{"compound": "hawleyite (cadmium sulphide)", "experiment": "band gap 2.4 eV (zincblende, 300 K, direct)", "method": "DFT-HSE06", "theoretical min. direct gap [eV]": 2.14}